{"compound": "wurtzite GaN", "space_group": "P63mc", "system": "+1% biaxial strain in the (0001) plane, other dimensions held", "method": "PBE", "energy relative to the unstrained structure [meV/atom]": 3.179, "mean biaxial stress (tension positive) [GPa]": 4.154}
{"compound": "HgMgSeTe", "space_group": "R3m", "system": "-3% uniaxial strain along [1-100]", "method": "MACE-MPA-0 (machine-learned potential)", "energy relative to the unstrained structure [meV/atom]": 3.678, "stress along the uniaxial loading direction (positive for tension) [GPa]": -1.168}
{"compound": "MoHfLi2O6", "space_group": "C2", "system": "-2.4% biaxial strain in the (010) plane, other dimensions held", "method": "PBE", "energy relative to the unstrained structure [meV/atom]": 7.060, "mean biaxial stress (tension positive) [GPa]": -3.567}
{"compound": "Co4GeSi3", "space_group": "R3", "system": "+3% biaxial strain in the (10-10) plane", "method": "GFN1-xTB (tight binding)", "energy relative to the unstrained structure [meV/atom]": 16.81, "mean biaxial stress (tension positive) [GPa]": 7.253}
{"compound": "YGa3In2N6", "space_group": "P3m1", "system": "+1.5% biaxial strain in the (0001) plane, other dimensions held", "method": "PBEsol", "energy relative to the unstrained structure [meV/atom]": 5.840, "mean biaxial stress (tension positive) [GPa]": 4.575}
{"compound": "In4AsN3", "space_group": "P-43m", "system": "+0.75% uniaxial strain along [001]", "method": "PBE", "energy relative to the unstrained structure [meV/atom]": 0.176, "stress along the uniaxial loading direction (positive for tension) [GPa]": 0.476}
{"compound": "Nb5C2N3", "space_group": "R-3m", "system": "+2.4% biaxial strain in the (0001) plane, other dimensions held", "method": "SevenNet-l3i5 (machine-learned potential)", "energy relative to the unstrained structure [meV/atom]": 23.17, "mean biaxial stress (tension positive) [GPa]": 13.25}
{"compound": "Zn2CdO3", "space_group": "Imm2", "system": "+3% biaxial strain in the (001) plane, other dimensions held", "method": "PET-MAD-S 1.6 (machine-learned potential)", "energy relative to the unstrained structure [meV/atom]": 18.86, "mean biaxial stress (tension positive) [GPa]": 7.248}
{"compound": "zinc-blende indium phosphide", "system": "+2% biaxial strain in the (001) plane, other dimensions held", "method": "LDA", "energy relative to the unstrained structure [meV/atom]": 9.282, "mean biaxial stress (tension positive) [GPa]": 2.859}
{"compound": "Ga2In4P3As3", "space_group": "Cm", "system": "-3% biaxial strain in the (001) plane", "method": "LDA", "energy relative to the unstrained structure [meV/atom]": 19.88, "mean biaxial stress (tension positive) [GPa]": -4.389}
{"compound": "Zn5Mg3S7Se", "space_group": "P3m1", "system": "+2% biaxial strain in the (11-20) plane, other dimensions held", "method": "PET-OMat-S (machine-learned potential)", "energy relative to the unstrained structure [meV/atom]": 7.317, "mean biaxial stress (tension positive) [GPa]": 2.605}
{"compound": "Cu2CsBr3", "space_group": "Cmcm", "system": "-1% uniaxial strain along [010]", "method": "PET-OMAD-S (machine-learned potential)", "energy relative to the unstrained structure [meV/atom]": 0.084, "stress along the uniaxial loading direction (positive for tension) [GPa]": -0.101}
{"compound": "BiSbSeTe2", "space_group": "P21/m", "system": "+1.2% uniaxial strain along [100]", "method": "PBE+D3(BJ)", "energy relative to the unstrained structure [meV/atom]": 0.744, "stress along the uniaxial loading direction (positive for tension) [GPa]": 0.654}
{"compound": "SnGeSi10", "space_group": "Cm", "system": "-3.6% biaxial strain in the (010) plane", "method": "PBE", "energy relative to the unstrained structure [meV/atom]": 33.55, "mean biaxial stress (tension positive) [GPa]": -6.770}
{"compound": "ZnIr2B2", "space_group": "I4/mmm", "system": "-2.4% biaxial strain in the (001) plane", "method": "WC", "energy relative to the unstrained structure [meV/atom]": 14.63}
{"compound": "perovskite barium stannate", "system": "-1% uniaxial strain along [001]", "method": "CHGNet 0.3.0+D3(BJ) (machine-learned potential)", "energy relative to the unstrained structure [meV/atom]": 0.958, "stress along the uniaxial loading direction (positive for tension) [GPa]": -2.171}